Calculated properties

Rh2CoSe6(100) surface (space group C2/m), 9.1 Å slab
functional: HSE06
near-Fermi-level density of states (DOS, window half-width ≈ 0.2 eV): 0.536 states/eV per atom

Fe2IrRh6(001) surface (space group C2/m), 19.3 Å slab
functional: PBEsol
near-Fermi-level density of states (DOS, window half-width ≈ 0.2 eV): 1.317 states/eV per atom
degree of spin polarisation around EF: 13.09 %
largest atomic spin magnetic moment: 2.959 Bohr magnetons

MnSeF (space group P3m1), two-dimensional (2D) nanosheet, 2-layer stack
functional: r2SCAN
near-Fermi-level density of states (DOS, window half-width ≈ 0.2 eV): 0.315 states/eV per atom
degree of spin polarisation around EF: 99.99 %
largest atomic spin magnetic moment: 4.008 Bohr magnetons

Y3PSe2, (10-10) slab, around 14 Å thick, {211} surface in the parent cubic setting, substitutional In on the outermost Y sites
functional: HISS
near-Fermi-level density of states (DOS, window half-width ≈ 0.2 eV): 0.175 states/eV per atom

Nb4V2Mo3(10-10) surface (space group P-3m1), 7.8 Å slab
functional: LDA
near-Fermi-level density of states (DOS, window half-width ≈ 0.2 eV): 1.122 states/eV per atom

Rh2In3, (0001) slab, thickness ≈ 11 Å
functional: r2SCAN
near-Fermi-level density of states (DOS, window half-width ≈ 0.2 eV): 0.513 states/eV per atom

Y6CuSe3S2(010) surface (space group C2/m), 5.9 Å slab
functional: PBEsol
near-Fermi-level density of states (DOS, window half-width ≈ 0.2 eV): 0.623 states/eV per atom

Co4Ni3(100) surface (space group Immm), 4.9 Å slab
functional: r2SCAN+rVV10
near-Fermi-level density of states (DOS, window half-width ≈ 0.2 eV): 0.835 states/eV per atom
degree of spin polarisation around EF: -67.65 %
largest atomic spin magnetic moment: 2.098 Bohr magnetons

Co3CuAl4 (space group P4/mmm), (110) surface, 6.0 Å film
functional: PBEsol
near-Fermi-level density of states (DOS, window half-width ≈ 0.2 eV): 0.782 states/eV per atom

InGaBSb3 (space group Imm2)
functional: r2SCAN
near-Fermi-level density of states (DOS, window half-width ≈ 0.2 eV): 0.043 states/eV per atom

MgMnGe(100) surface (space group P4/nmm), 5.7 Å slab
functional: r2SCAN+rVV10
near-Fermi-level density of states (DOS, window half-width ≈ 0.2 eV): 0.550 states/eV per atom
degree of spin polarisation around EF: -12.80 %
largest atomic spin magnetic moment: 3.329 Bohr magnetons

V9Ir (space group C2/m), (100) surface, 12.0 Å film
functional: PBEsol
near-Fermi-level density of states (DOS, window half-width ≈ 0.2 eV): 1.326 states/eV per atom

IrB3(11-20) surface (space group P-6m2), 8.7 Å slab
functional: SG4
near-Fermi-level density of states (DOS, window half-width ≈ 0.2 eV): 0.422 states/eV per atom

Ti3VC2P2(11-20) surface (space group P3m1), 4.7 Å slab
functional: HSE06
near-Fermi-level density of states (DOS, window half-width ≈ 0.2 eV): 0.303 states/eV per atom

Mg3Y2Cu(10-10) surface (space group P63/mmc), 15.2 Å slab
functional: r2SCAN
near-Fermi-level density of states (DOS, window half-width ≈ 0.2 eV): 0.838 states/eV per atom

MnFeS2 (space group P-4m2), sheet, 1 layer
functional: LDA
near-Fermi-level density of states (DOS, window half-width ≈ 0.2 eV): 1.285 states/eV per atom
degree of spin polarisation around EF: -56.42 %
largest atomic spin magnetic moment: 0.955 Bohr magnetons